DFT results

Crystal, Case, Method, Si-S distance (forming bond) [Å], Si-S Mayer bond order (forming bond)
TS for the gas-phase reaction of CH3CH2SH with Si(NH2)(OSiH3)3 to give NH3 and Si(OSiH3)3(SCH2CH3), singlet path; second reactant: a molecular model of an amino group on oxide; surface modeled: silicon oxynitride, ωB97X-D3(BJ), 2.94, 0.33
transition-state structure for vapor-phase formation of CH3CH2SSiH2OSiH2OSiH2OH from CH3CH2SH and cyclo-(OSiH2OSiH2OSiH2), singlet path; second reactant: a molecular model of a siloxane ring of three Si; surface modeled: silica, ωB97X-D3(BJ), 2.41, 0.73